Calculated properties

formula, symmetry, system, functional, remark, result
CdCu₅O₆, Cm, -, PBE+D3(BJ), doubtful: it includes the strain energy of another functional's geometry, formation energy from the elements -0.5 eV atom⁻¹
Li2TaNbO6, R-3, at 2 GPa, PBEsol, -, a 5.140 Å; lattice parameter c 13.68 Å; calculated density 6.105 g/cc; average nearest-neighbor distance 1.973 Å; minimum distance from Ta to its nearest neighbors 1.979 Å; d_max from Ta to its first coordination shell 1.979 Å
Zn₂C, Fm3̄m, -, PBEsol, -, volume 11 Å^3/atom
B₂NP, P4̄m2, -, MACE-MPA-0 (machine-learned potential), doubtful: it relaxed to a cell whose proportions differ from the given one's by over 8%, volume 9 Å^3/atom
Al₅ZrC₆, C2/m, +3% [010]/[001] shear strain, PBE, -, calculated bandgap 0.0 eV
HfTiNb2N4, Pmm2, +0.75% biaxial strain in the (001) plane, PBEsol, -, volume 11 Å^3/atom
GeSi9, I-4m2, -, HSE06, -, calculated bandgap 1.1 eV
SnPbSTe, Pmmn, "ε_[001] = -1.2%, uniaxial", PBE, -, calculated bandgap 0.0 eV
PdTe₂, P3̄m1, (0001) plane strained biaxially by -2%, PBE, without LO-TO splitting, ω_max(Γ) 180 cm⁻¹
VHfO₄, R3̄m, -, SevenNet-0 (machine-learned potential), -, Hill-averaged shear modulus GH 82.39 GPa; Young's modulus E in the Hill approximation 223.2 GPa; c11 362.0 GPa; c12 198.3 GPa; c13 207.5 GPa; c33 350.3 GPa
Ta₅Zr₃C₈, R3̄m, -, MACE-MPA-0 (machine-learned potential), -, formation energy from the elements -0.8 eV atom⁻¹
SnEuN₂, P3m1, "(0001) biaxial strain, ε∥ = +1.6%, ε⊥ = 0", r2SCAN, -, average band velocity magnitude at EF 1.500 10⁵ m/s; largest atomic spin magnetic moment 6.265 μB